DFT results

compound; space group; system; theory; mean isomer shift δ (vs. α-Fe) [mm/s]
TiFe6Si5; Immm; 57Fe Mössbauer spectrum; r2SCAN; 0.16
C14H14Fe2O8Se; No. 2; 57Fe Mössbauer effect; r2SCAN+rVV10; -0.20
Ba2Ac2Fe4O11; No. 65; 57Fe Mössbauer effect; r2SCAN; 0.46
Ti5Fe6Al; No. 71; 57Fe Mössbauer effect; r2SCAN; -0.19
Ti2WFe5B2; No. 127; 57Fe Mössbauer effect; r2SCAN; -0.16
Ti2Fe2RhIrAl2; No. 115; 57Fe Mössbauer effect; r2SCAN; 0.23
C10H4Fe2O7S; P-1; 57Fe Mössbauer spectrum; r2SCAN+rVV10; -0.22